Computed values

Within vdW-DF3-opt2, monoclinic Zn3Si2GeP6 (C2) is found to have an energy of mixing ΔE_mix (reference states: ZnGeP2 and ZnSiP2, both in space group P-4m2) of 0.031 meV per atom.